| crystal | symmetry | system | functional | surface energy [J/m2] |
|---|---|---|---|---|
| hexagonal HfZnGa | P-6m2, hexagonal | (10-11) face | PBEsol | 1.7 |